Computed values

amorphous SiO2 surface with 4.1 OH groups per nm², band of the Hf-N stretch of N bonded to two C and Hf (mixed with the skeletal bend at N bonded to two C and Hf; N-C stretch of CH2 bonded to C and N; the lower in wavenumber of 2 such; 2 modes per cell) at the reacting site before the step O-H* + O-Hf(NEtMe)3* → (O)2Hf(NEtMe)2* + HNEtMe (earlier: Hf(NEtMe)4 binds at O-H and loses NEtMe as HNEtMe), 1.5 nm² cell / r²SCAN+rVV10 (remark: such values missed their lab check in r2SCAN+rVV10; one small patch, and a learned potential made the glass) / harmonic band position averaged over modes with intensities as weights: 515 cm-1 / harmonic frequency ω of the deuterated analog (D for H): 464 cm-1
otherwise H-passivated Si(001)-(2×1) surface, band of the antisymmetric deformation of GeH3 bonded to Si (mixed with the antisymmetric deformation of GeH3 bonded to Ge; 2 modes per cell) at the reacting site after the step Ge2H6(g) → GeH3* + GeH3* (at the two atoms of one dimer (bare Si and bare Ge)), 2.4 nm² cell / rev-vdW-DF2 (remark: the product may have lower forms) / harmonic band position averaged over modes with intensities as weights: 848 cm-1
β-Si3N4(0001) with 6.0 NH2/nm² and 6.0 NH/nm², band of the symmetric Ru-C stretch of CH bonded to two C and Ru (mixed with the skeletal bend at Ru bonded to five C and N; one mode per cell) at the reacting site after the step N-H* + Ru(EtCp)(dmpd) → N-Ru(EtCp)* + Hdmpd (dmpd = 2,4-dimethylpentadienyl), 1.5 nm² cell / r²SCAN+rVV10 (remark: such values missed their lab check in r2SCAN+rVV10; the product may have lower forms; less sure, as it couples to atoms that were held) / harmonic frequency ω: 417 cm-1 / harmonic frequency ω of the deuterated analog (D for H): 384 cm-1
adsorbate-free Mo(110), band of the antisymmetric C-H stretch of CH3 bonded to three Mo (the higher in wavenumber of 2 such; one mode per cell) at the reacting site after the step NMe2* → NMe* + CH3* (earlier: NMe2 is adsorbed alone), 1.1 nm² cell / DFT (PBEsol) (remark: such values missed their lab check in r2SCAN+rVV10; the product may have lower forms) / harmonic frequency ω: 2726 cm-1